Calculated properties

Q: What does rev-vdW-DF2 give for an ordered monolayer of the alcohol C8H18O (R-OH → RO* + ½ H2, R = octyl) on bare (111)-oriented copper surface (areal density 4.55 nm⁻², 1-molecule supercell) (remark: this kind of calculation missed its lab check)?
A: The monolayer thickness (from the uncoated surface's top atom to the molecules', not counting H) is 9.5 Å.

Q: What does rev-vdW-DF2 give for an ordered monolayer of the sulfonic acid C18H38O3S (R-SO3H → RSO3* + H*, R = octadecyl, H* on a surface anion) on clean Cu2O(111) (areal density 4.84 nm⁻², 3-molecule supercell) (remark: this kind of calculation missed its lab check; a non-stoichiometric surface may be more stable; not every molecule is bonded to the surface; protons moved, so the layer isn't quite the equation's product; includes a rearrangement of the surface)?
A: The monolayer thickness (from the uncoated surface's top atom to the molecules', not counting H) is 22.2 Å.

Task: estimate the rev-vdW-DF2 result for an ordered monolayer of the thiol C12H10S (R-SH → RS* + H*, R = biphenyl-4-yl, H* on a surface anion) on bare α-Al2O3(0001) (3.41 molecules per nm², 2 per cell) (remark: this kind of calculation missed its lab check).
Answer: monolayer thickness (from the uncoated surface's top atom to the molecules', not counting H) 8.5 Å

Task: estimate the rev-vdW-DF2 result for an ordered monolayer of the thiol C4H10S (R-SH → RS* + ½ H2, R = butyl) on bare Ru(0001) (5.29 molecules per nm², 1 per cell) (remark: this kind of calculation missed its lab check).
Answer: monolayer thickness (from the uncoated surface's top atom to the molecules', not counting H) 7.1 Å

Q: What does rev-vdW-DF2 give for an ordered monolayer of the alkene C14H12 (Si-H* + R-CH=CH2 → Si-CH2CH2R*, R = biphenyl-4-yl) on hydrogen-terminated silicon (111) surface with a single hydrogen atom on every outermost silicon atom (areal density 3.13 nm⁻², 2-molecule supercell) (remark: this kind of calculation missed its lab check)?
A: The monolayer thickness (from the uncoated surface's top atom to the molecules', not counting H) is 9.3 Å.

Task: estimate the rev-vdW-DF2 result for an ordered monolayer of the amine C18H39N (R-NH2 → RNH2*, R = octadecyl) on clean (101) facet of anatase-phase TiO2 (areal density 3.45 nm⁻², 2-molecule supercell) (remark: this kind of calculation missed its lab check).
Answer: monolayer thickness (from the uncoated surface's top atom to the molecules', not counting H) 15.4 Å

Q: What does rev-vdW-DF2 give for an ordered monolayer of the thiol C4H10S (R-SH → RS* + ½ H2, R = butyl) on bare (110)-oriented tungsten surface (areal density 4.04 nm⁻², 2-molecule supercell) (remark: this kind of calculation missed its lab check)?
A: The monolayer thickness (from the uncoated surface's top atom to the molecules', not counting H) is 6.0 Å.

Task: estimate the rev-vdW-DF2 result for an ordered monolayer of the phosphonic acid C18H39O3P (R-PO(OH)2 → RPO3* + H2, R = octadecyl) on bare (110)-oriented molybdenum surface (areal density 4.77 nm⁻², 1-molecule supercell) (remark: this kind of calculation missed its lab check).
Answer: monolayer thickness (from the uncoated surface's top atom to the molecules', not counting H) 22.1 Å

Task: estimate the rev-vdW-DF2 result for an ordered monolayer of the aminosilane C16H21NSi (O-H* + R-SiMe2(NMe2) → O-SiMe2R* + HNMe2, R = biphenyl-4-yl) on OH-terminated α-cristobalite SiO2(101) (single silanols, 4.9 nm⁻²) (areal density 2.45 nm⁻², 2-molecule supercell) (remark: this kind of calculation missed its lab check).
Answer: monolayer thickness (from the uncoated surface's top atom to the molecules', not counting H) 7.1 Å

Q: What does rev-vdW-DF2 give for an ordered monolayer of the carboxylic acid C19H38O2 (R-COOH → RCOO* + H*, R = octadecyl, H* on a surface anion) on bare monoclinic HfO2(001) (3.79 molecules per nm², 1 per cell) (remark: this kind of calculation missed its lab check; includes a rearrangement of the surface)?
A: The monolayer thickness (from the uncoated surface's top atom to the molecules', not counting H) is 16.4 Å.

Task: estimate the rev-vdW-DF2 result for an ordered monolayer of the amine C6H7N (R-NH2 → RNH2*, R = phenyl) on clean TiN(100) (areal density 3.74 nm⁻², 1-molecule supercell) (remark: this kind of calculation missed its lab check).
Answer: monolayer thickness (from the uncoated surface's top atom to the molecules', not counting H) 5.3 Å

Q: What does rev-vdW-DF2 give for an ordered monolayer of the thiol C4H10S (R-SH → RS* + H*, R = butyl, H* on a surface anion) on bare rutile SnO2(110) (2.33 molecules per nm², 1 per cell) (remark: this kind of calculation missed its lab check; sensitive to the slab's thickness)?
A: The monolayer thickness (from the uncoated surface's top atom to the molecules', not counting H) is 3.1 Å.